NbMoS2Se2 in P-1, neutral Mo-on-Se antisite (next to 2 Mo and 1 Nb), 24-atom cell, from the pure elements by optB88-vdW (remark: doubtful: it includes the strain energy of another functional's geometry) => formation energy 3.5 eV
Y$_{2}$CoNiB$_{2}$N$_{2}$ in P$\bar{4}$m2, neutral antisite cobalt on the nickel sublattice (Co$_{Ni}$), 32-atom host supercell, chemical potentials taken from the elemental phases by MACE-MPA-0 (machine-learned potential) => formation energy -0.2 eV
FeAlSi in I4mm, neutral Fe-on-Si antisite, 27-atom cell, from the pure elements by TM (remark: doubtful: it includes the strain energy of another functional's geometry) => formation energy 0.4 eV
Pb$_{3}$TiSn$_{2}$O$_{9}$ in P3m1, neutral tin-site vacancy (V$_{Sn}$) (site 1 of 2), 30-atom host supercell, chemical potentials taken from the elemental phases by DFT (r2SCAN) => formation energy 10.3 eV